Simulation summary

ordered BaZnSi0.5Ge0.5 (space group P-6m2, No. 187); r2SCAN; resistivity times mean free path, ρλ (along c): 155.6 10⁻¹⁶ Ω m²
Hf2PdH2 (space group I4/mmm, No. 139); r2SCAN; resistivity times mean free path, ρλ (along c): 9.103 10⁻¹⁶ Ω m²
Ti2Se (space group P4/nmm, No. 129), constrained to the Zr2Se lattice; r2SCAN; resistivity times mean free path, ρλ (along c): 1084 10⁻¹⁶ Ω m²
ZrSn (space group P4/mmm, No. 123); r2SCAN; resistivity times mean free path, ρλ (along c): 18.81 10⁻¹⁶ Ω m²
Zr3C2N (space group P-3m1); r2SCAN; resistivity times mean free path, ρλ (along c): 25.84 10⁻¹⁶ Ω m²
CaPdNiP2 (space group I-4m2, No. 119); r2SCAN; resistivity times mean free path, ρλ (along c): 9.388 10⁻¹⁶ Ω m²
platinum (Pt), +2.25% equibiaxial strain in (111), other strain components zero; r2SCAN; resistivity times mean free path, ρλ (along c): 3.406 10⁻¹⁶ Ω m²; energy relative to the unstrained cell: 25.78 meV/atom; mean in-plane stress, positive in tension: 11.19 GPa
Pd2Ga2Al (space group P-3m1, No. 164); r2SCAN; resistivity times mean free path, ρλ (along c): 17.07 10⁻¹⁶ Ω m²
ZrRh2 (space group P63/mmc, No. 194), constrained to the NbRh2 lattice; r2SCAN; resistivity times mean free path, ρλ (along c): 9.842 10⁻¹⁶ Ω m²
Zr2Zn (space group P63/mmc, No. 194); r2SCAN; resistivity times mean free path, ρλ (along c): 11.34 10⁻¹⁶ Ω m²
MgYLu2O (space group P4/mmm, No. 123), constrained to the MgYSc2O lattice; PBEsol; resistivity times mean free path, ρλ (along c): 15.13 10⁻¹⁶ Ω m²
CaRu2SiGe (space group I4mm, No. 107), constrained to the CaCo2SiGe lattice; r2SCAN; resistivity times mean free path, ρλ (along c): 13.05 10⁻¹⁶ Ω m²
TaZnAg (space group P4/nmm, No. 129), constrained to the TaAuAg lattice; r2SCAN; resistivity times mean free path, ρλ (along c): 22.02 10⁻¹⁶ Ω m²
AuAg2Sn2Sb (space group R-3m); r2SCAN; resistivity times mean free path, ρλ (along c): 18.97 10⁻¹⁶ Ω m²
Hf2Au3Cu (space group P4mm); PBEsol; resistivity times mean free path, ρλ (along c): 46.81 10⁻¹⁶ Ω m²
CaRu3B2 (space group P6/mmm), on the lattice of CaCo3B2; r2SCAN; resistivity times mean free path, ρλ (along c): 4.099 10⁻¹⁶ Ω m²
Sc3Ru2Cu (space group P4/mmm); r2SCAN; resistivity times mean free path, ρλ (along c): 11.75 10⁻¹⁶ Ω m²
Zn2Sc2Zr (space group I4/mmm, No. 139), constrained to the Mg2Sc2Zr lattice; PBEsol; resistivity times mean free path, ρλ (along c): 22.27 10⁻¹⁶ Ω m²
TaAu3Zn2 (space group P4/mmm, No. 123), constrained to the TaCu3Zn2 lattice; r2SCAN; resistivity times mean free path, ρλ (along c): 17.38 10⁻¹⁶ Ω m²
CdLa3Y2 (space group P4/mmm); r2SCAN; resistivity times mean free path, ρλ (along c): 36.73 10⁻¹⁶ Ω m²
LaNi2P2 (space group I4/mmm, No. 139), -1% (001) biaxial strain; r2SCAN; resistivity times mean free path, ρλ (along c): 11.58 10⁻¹⁶ Ω m²; energy relative to the unstrained cell: -3.160 meV/atom; mean in-plane stress, positive in tension: 1.498 GPa
BaGaN (space group P4/nmm); r2SCAN; resistivity times mean free path, ρλ (along c): 70.24 10⁻¹⁶ Ω m²
Ca2RhLiN (space group P4/mmm, No. 123); r2SCAN; resistivity times mean free path, ρλ (along c): 7.191 10⁻¹⁶ Ω m²
PdAuCuSn2 (space group P3m1, No. 156); r2SCAN; resistivity times mean free path, ρλ (along c): 19.49 10⁻¹⁶ Ω m²